Simulation summary

Q: What does DFT-LDA give for TiGeSi (001) [C2/c, #15] (8.7 Å thick film)?
A: The surface energy is 2.06 J m-2.

In experiments on SiC (hexagonal, P63mc), the mean surface energy is 3 J/m².
Q: What does r2SCAN meta-GGA give for the (100) surface of SiC (carborundum) [C2/m, #12] (14.9 Å thick film)?
A: The surface energy is 1.41 J m-2.

When K (bcc, Im-3m) is measured, the mean surface energy is 0.149 J/m².
Task: estimate the r2SCAN+rVV10 result for body-centered cubic elemental potassium (001) (10.4 Å thick film) (remark: doubtful: it includes the strain energy of another functional's geometry).
Answer: surface energy 0.14 J m-2

Q: What does SevenNet-0 (machine-learned potential) give for the (100) surface of Sc3Al2N5 (scandium aluminum nitride) [C2/m, #12] (13.2 Å thick film)?
A: The surface energy is 2.34 J m-2.

Q: What does r2SCAN meta-GGA give for intermetallic NbRu2Ti (110) [Fm-3m, #225] (8.7 Å thick film) (remark: doubtful: it includes the strain energy of another functional's geometry)?
A: The surface energy is 2.19 J m-2.

Experiment gives TiO2 (rutile, P42/mnm) a mean surface energy of 2.2 J/m² (surface enthalpy).
Q: What does r2SCAN meta-GGA give for rutile titanium(IV) oxide (001) [P42/mnm, #136] (11.7 Å thick film)?
A: The surface energy is 1.41 J m-2.

Q: What does DFT-LDA give for the (010) surface of Ta2O5 (ditantalum pentoxide) [Pmmn, #59] (19.5 Å thick film) (remark: doubtful: it includes the strain energy of another functional's geometry)?
A: The surface energy is 1.02 J m-2.

Q: What does RPBE+D3 give for the (100) surface of In2AlAs3 [I-4m2] (8.5 Å film) (remark: doubtful: it includes the strain energy of another functional's geometry)?
A: The surface energy is 0.67 J m-2.

Measurements on Tl (phase not stated) find a mean surface energy of 0.56 J/m² (553 K).
Q: What does CHGNet 0.3.0 (machine-learned potential) give for the (0001) surface of Tl [P63/mmc] (11.1 Å film)?
A: The surface energy is 0.18 J m-2.

Q: What does DFT-LDA give for the (010) surface of LuScAlN3 (lutetium scandium aluminum nitride) [Imm2, #44] (6.8 Å thick film)?
A: The surface energy is 1.27 J m-2.

Q: What does PET-MAD-S 1.6 (machine-learned potential) give for the (010) surface of Lu2Se3 (lutetium sesquiselenide) [Immm, #71] (5.5 Å thick film)?
A: The surface energy is 0.41 J m-2.

Q: What does DFT (PBEsol) give for the (11-20) surface of CoCuSi4 (cobalt copper silicide) [R-3m, #166] (3.8 Å thick film)?
A: The surface energy is 1.42 J m-2.

Task: estimate the MACE-MPA-0 (machine-learned potential) result for the (10-10) surface of MgZnO2 (magnesium zinc oxide) [R-3m, #166] (4.4 Å thick film).
Answer: surface energy 1.77 J m-2

Q: What does SevenNet-0 (machine-learned potential) give for the (110) surface of Ru (elemental ruthenium) [Fm-3m, #225] (6.7 Å thick film)?
A: The surface energy is 3.35 J m-2.

Task: estimate the revPBE result for the (110) surface of BiTaO4 (bismuth orthotantalate) [I41/amd, #141] (8.0 Å thick film) (remark: doubtful: it includes the strain energy of another functional's geometry).
Answer: surface energy 0.50 J m-2

As measured, Cu (Fm-3m) has a mean surface energy of 1.65 J/m² (solid-vapour).
Q: What does DFT (PBEsol) give for the (110) surface of Cu [Fm-3m] (7.6 Å film)?
A: The surface energy is 1.90 J m-2.

Task: estimate the DFT (PBEsol) result for t-hafnium(IV) oxide (100) (10.8 Å thick film) (remark: doubtful: it includes the strain energy of another functional's geometry).
Answer: surface energy 1.24 J m-2

Q: What does PET-MAD-S 1.6 (machine-learned potential) give for intermetallic Ta2V (110) [I4/mmm, #139] (9.0 Å thick film)?
A: The surface energy is 2.66 J m-2.

Task: estimate the r2SCAN meta-GGA result for Co5Ge2Si3 (100) [C2/m, #12] (17.9 Å thick film) (remark: doubtful: it includes the strain energy of another functional's geometry).
Answer: surface energy 0.68 J m-2

Q: What does DFT-LDA give for the (110) surface of PdNiSi2 (palladium nickel silicide) [Pmm2, #25] (4.6 Å thick film) (remark: doubtful: it includes the strain energy of another functional's geometry)?
A: The surface energy is 1.17 J m-2.

Q: What does PET-OMat-S (machine-learned potential) give for the (100) surface of GaIn2PAs2 [I-4m2] (8.4 Å film)?
A: The surface energy is 0.50 J m-2.

Q: What does MACE-MPA-0 (machine-learned potential) give for MoGeSi (001) [Cmcm, #63] (11.6 Å thick film)?
A: The surface energy is 1.53 J m-2.

Q: What does PET-OMat-S (machine-learned potential) give for the (111) surface of L12 TiPt3 [Pm-3m] (11.3 Å film)?
A: The surface energy is 1.61 J m-2.

Q: What does DFT-LDA give for the (010) surface of SnSiO4 [Cmmm] (12.9 Å film) (remark: doubtful: it includes the strain energy of another functional's geometry)?
A: The surface energy is 1.46 J m-2.

Q: What does LDA (VWN) give for rock-salt titanium(III) nitride (001) (6.4 Å thick film) (remark: doubtful: it includes the strain energy of another functional's geometry)?
A: The surface energy is 1.76 J m-2.

Q: What does r2SCAN+SOC give for the (100) surface of W3Ge2Si4 [C2/m] (6.0 Å film) (remark: doubtful: it includes the strain energy of another functional's geometry)?
A: The surface energy is 2.43 J m-2.

Experimentally, Y2O3 (cubic, Ia-3) has a mean surface energy of 1.66 J/m² (surface enthalpy).
Q: What does DFT (PBE) give for A-type yttrium sesquioxide (0001) (5.9 Å thick film)?
A: The surface energy is 0.71 J m-2.

Q: What does SevenNet-0 (machine-learned potential) give for tetragonal caesium superoxide (100) (8.9 Å thick film)?
A: The surface energy is 0.16 J m-2.

Q: What does SevenNet-l3i5 (machine-learned potential) give for the (010) surface of fergusonite YNbO4 [C2/c] (16.4 Å film)?
A: The surface energy is 0.98 J m-2.

In the lab, SiO2 (phase not stated) shows a mean surface energy of 0.307 J/m² (silica).
Task: estimate the DFT (PBEsol) result for the (001) surface of alpha-cristobalite SiO2 [P41212] (21.1 Å film).
Answer: surface energy 2.05 J m-2

Q: What does MACE-MPA-0 (machine-learned potential) give for Ge2STe (010) [Cm, #8] (8.0 Å thick film)?
A: The surface energy is 0.15 J m-2.

Q: What does TPSS give for zinc-blende indium monoantimonide (110) [F-43m, #216] (11.7 Å thick film) (remark: doubtful: it includes the strain energy of another functional's geometry)?
A: The surface energy is 0.35 J m-2.